DFT results

- O monovacancy close to the am-Al2O3/beta-Ga2O3(-201) heterointerface, 1.0 Å into the amorphous Al2O3 from interface 2: HISS (remark: one site in one model; a metastable level in HSE06; the same calculation in HSE06 missed its lab check) (+1/0) charge-state transition level above the valence-band edge of β-Ga2O3 4.77 eV